Formula, Symmetry, System, Theory, Remark, Result
HCOOH adsorbed on Ir(211) precovered with 1.6 (EtCp) per nm², -, 1.82 nm² cell, RPBE//rev-vdW-DF2, the same calculation in rev-vdW-DF2 missed its lab check on clean surfaces; the clean surface's cell may differ in width, change in adsorption energy relative to the clean surface (positive = weaker binding) 0.16 eV
reaction Co(iPr-amd)2(g) + CH3CH(CH3)OH(g) → Co(s) + 2 HiPr-amd(g) + CH3C(CH3)O(g), -, "HiPr-amd: N,N'-diisopropylacetamidine, iPr-amd: N,N'-diisopropylacetamidinate", r²SCAN+rVV10//rev-vdW-DF2, "this method missed its lab check, putting depositions too far uphill", electronic reaction energy ΔEr -0.51 eV; reaction Gibbs energy at 200 °C with all gaseous species at partial pressures of 1 bar -1.60 eV; reaction Gibbs energy at 300 °C with all gaseous species at partial pressures of 1 bar -1.81 eV; reaction Gibbs energy at 400 °C with all gaseous species at partial pressures of 1 bar -2.02 eV
"silicon dangling bond with two Si neighbors and one O neighbor, near the interface between Si(001) and SiO2", -, "1.2 Å into the Si from interface 1, total charge +1, reaction: Si-H + H in a bond of the channel → bare Si + H2", r²SCAN + transition-state theory with a kT/h prefactor, one path at one site in one model; the reactants have a lower arrangement; the same calculation in HSE06 missed its lab check, log10(kf/s⁻¹) with zero-point energy correction at 125 °C -0.1; log10(kf/s⁻¹) with zero-point energy correction at 400 °C 5.5
monoclinic ZrO2, P21/c, "vanadium (V, which isn't a vacancy) on Zr's site, in its lowest form at each charge", r2SCAN, not checked against measurements, "lowest diagonal component of the elastic dipole tensor in its principal axes, for charge state +1 and a Fermi level at the valence band edge (positive if it swells the crystal) -14.4 eV; intermediate principal value of the elastic dipole tensor (positive = expansive) for charge state +1, Fermi level at the VBM -5.8 eV; largest elastic dipole eigenvalue at charge +1, Fermi energy at the valence-band maximum (positive if the lattice expands) 3.1 eV"
amorphous SiO2 with 4.1 OH per nm², -, "band of the bend of OH bonded to Si (mixed with the motion of the slab's own bonds; the higher in wavenumber of 2 such; one mode per cell) at the reacting site before the step O-H* + SiH2I2 → O-SiH2I* + HI, 1.5 nm² cell", r²SCAN+rVV10, "not checked against measurements; one small patch, and a learned potential made the glass; less sure, as it couples to atoms that were held", surface-normal component of the infrared intensity per cell 79 km/mol
ZnF2(110), -, "ligand transfer F* + AlCl(CH3)2 → CH3* + AlFCl(CH3), which hands CH3 to a top Zn atom (originally bonded to 5 F; already with 1 CH3 in place of as many F), 1.65 nm² cell", r²SCAN+rVV10, this method missed its lab check on barriers; a higher saddle may lie on the way; a lower path may exist; the barrier may be largely the molecule's release from another site, energy barrier from the adsorbed state 1.46 eV; saddle-point energy relative to the separated reactants -0.76 eV; reverse barrier from the adsorbed products 0.55 eV
zinc-blende InP, F-43m, "Mg on In's site next to N on P's site, in its lowest form at each charge", r2SCAN, -, "lowest diagonal component of the elastic dipole tensor in its principal axes, for charge state -1 and a Fermi level at the valence band edge (positive if it swells the crystal) -12.9 eV; intermediate principal value of the elastic dipole tensor (positive = expansive) for charge state -1, Fermi level at the VBM -12.9 eV; largest elastic dipole eigenvalue at charge -1, Fermi energy at the valence-band maximum (positive if the lattice expands) -12.3 eV"
hydroxylated alpha-Al2O3 (0001) carrying 15.3 × 10¹⁴ bridging OH/cm², -, "band of the Al-O stretch of OH bonded to two Al (mixed with the bend of OH bonded to two Al; 3 modes per cell) at the reacting site after the step O-H* + O-MoF5* → (O)2MoF4* + HF (earlier: MoF6 binds at O-H and loses F as HF), 1.4 nm² cell", r²SCAN+rVV10, "such values missed their lab check in r2SCAN+rVV10; the product may have lower forms; less sure, as it couples to atoms that were held", harmonic vibrational frequency (intensity-weighted average) 708 cm^-1